DFT results

1. wurtzite Zn0.67Mg0.33O with Sr on 8.33% of the cation sites, stress-free, one quasi-random Zn28Mg16Sr4O48 cell: LDA (remark: not checked against measurements) κ⊥ (static, perpendicular to c, fixed strain) 7.86, static dielectric constant along c at fixed strain 9.07
2. Li-Ti co-doped wurtzite AlN with 8.33% Li and 16.7% Ti on the cation sites, relaxed lattice parameters and positions (zero stress), one Al36Ti8Li4N48 SQS, no configurational averaging: r2SCAN+rVV10 κ⊥ (static, perpendicular to c, fixed strain) 9.43, static dielectric constant along c at fixed strain 11.62
3. Li-Ti co-doped wurtzite GaN with 4.17% Li and 8.33% Ti on the cation sites, relaxed lattice parameters and positions (zero stress), one Ga42Ti4Li2N48 SQS, no configurational averaging: LDA (remark: not checked against measurements) κ⊥ (static, perpendicular to c, fixed strain) 10.60, static dielectric constant along c at fixed strain 11.89
4. Mg-Ti co-doped wurtzite AlN with 16.7% Mg and 16.7% Ti on the cation sites, (0001) film, +2% epitaxial strain, one Al32Mg8Ti8N48 SQS supercell: r2SCAN+rVV10 (remark: not checked against measurements) κ⊥ (static, perpendicular to c, fixed strain) 9.67, static dielectric constant along c at fixed strain 12.84
5. Lu-doped wurtzite Al0.67Sc0.33N with Lu on 8.33% of cation sites, relaxed lattice parameters and positions (zero stress), one Al28Sc16Lu4N48 SQS, no configurational averaging: LDA κ⊥ (static, perpendicular to c, fixed strain) 10.20, static dielectric constant along c at fixed strain 14.68
6. wurtzite Al0.67Sc0.33N with Y on 8.33% of the cation sites, (0001) film at -3% biaxial strain, one quasi-random Al28Sc16Y4N48 cell: r2SCAN+rVV10 (remark: not checked against measurements) κ⊥ (static, perpendicular to c, fixed strain) 9.98, static dielectric constant along c at fixed strain 12.37
7. Ca-Ge co-doped wurtzite AlN with 16.7% Ca and 16.7% Ge on the cation sites, relaxed lattice parameters and positions (zero stress), one Al32Ca8Ge8N48 SQS, no configurational averaging: GGA-PBEsol κ⊥ (static, perpendicular to c, fixed strain) 9.81, static dielectric constant along c at fixed strain 11.21
8. Al0.75Sc0.25N (wurtzite), Hf content 6.25% of cation sites, compensating cation vacancies 2.08% of cation sites, relaxed lattice parameters and positions (zero stress), one Al32Sc12Hf3N48 SQS, no configurational averaging: r2SCAN+rVV10 κ⊥ (static, perpendicular to c, fixed strain) 9.45, static dielectric constant along c at fixed strain 14.90
9. Zn-Ti co-doped wurtzite AlN with 16.7% Zn and 16.7% Ti on the cation sites, relaxed lattice parameters and positions (zero stress), one Al32Zn8Ti8N48 SQS, no configurational averaging: HSE κ⊥ (static, perpendicular to c, fixed strain) 9.73, static dielectric constant along c at fixed strain 12.12
10. Ca-Ti co-doped wurtzite GaN with 16.7% Ca and 16.7% Ti on the cation sites, (0001) film, 0% epitaxial strain, one Ga32Ca8Ti8N48 SQS supercell: r²SCAN (remark: not checked against measurements) κ⊥ (static, perpendicular to c, fixed strain) 11.76, static dielectric constant along c at fixed strain 14.10
11. wurtzite AlN carrying Si on the cation sublattice at 4.17% site occupancy and C on the anion sublattice at 4.17% site occupancy, relaxed lattice parameters and positions (zero stress), one Al46Si2C2N46 SQS, no configurational averaging: GGA-PBEsol κ⊥ (static, perpendicular to c, fixed strain) 8.44, static dielectric constant along c at fixed strain 10.06
12. Zn-W co-doped wurtzite GaN with 6.25% Zn and 2.08% W on the cation sites, relaxed lattice parameters and positions (zero stress), one Ga44Zn3WN48 SQS, no configurational averaging: GGA-PBEsol (remark: not checked against measurements) κ⊥ (static, perpendicular to c, fixed strain) 10.73, static dielectric constant along c at fixed strain 12.32